hybrid DFT (HSE06) gives Li₃CdTi₄Al₄Ga₄ (Fmm2) a heat of formation of -0.33 eV/atom.

PET-OMat-S (machine-learned potential) predicts that HfZr₃Ir₄Sb₄ (P4̄2m) has a heat of formation of -0.70 eV/atom.

DFT (r2SCAN) gives La₅NO₂Se₄ (C2/m) a heat of formation of -2.74 eV/atom.

DFT (PBEsol) predicts that RbK₂V₃Cl₁₈ (Imm2) has a heat of formation of -1.29 eV/atom.

r²SCAN+SOC predicts that Ag5Sn (R32) has a heat of formation of 0.01 eV/atom.

DFT (PBEsol) predicts that CdInSbS (R3m) has a heat of formation of -0.29 eV/atom.

optB88-vdW gives YScIrZn (F4̄3m) (remark: doubtful: it includes the strain energy of another functional's geometry) a heat of formation of -0.72 eV/atom.

hybrid DFT (HSE06) gives Y₆PSb₅ (C2/m) (remark: doubtful: it includes the strain energy of another functional's geometry) a heat of formation of -1.45 eV/atom.

DFT (PBEsol) gives SrYAgSe₃ (P2₁/m) a heat of formation of -1.54 eV/atom.

DFT (r2SCAN) predicts that MgGaAlS₃Se (Cm) has a heat of formation of -1.18 eV/atom.

rVV10 predicts that PtTeCl₂ (P1̄) has a heat of formation of -0.61 eV/atom.

BLYP+D3 gives LiCl₂ (P1̄) (remark: doubtful: it includes the strain energy of another functional's geometry) a heat of formation of -1.47 eV/atom.

rVV10 gives TaMoSe4 (Cm) a heat of formation of -0.67 eV/atom.

hybrid DFT (HSE06) gives Zr₅Te₄ (I4/m) (remark: doubtful: it includes the strain energy of another functional's geometry) a heat of formation of -0.99 eV/atom.

rev-vdW-DF2 predicts that a 2D slab of InSnTe (R3̄m) (layer number N = 1) has a heat of formation of -0.14 eV/atom.

r²SCAN+D3(BJ)-ATM gives CaMgCu (P6̄2m) a heat of formation of -0.09 eV/atom.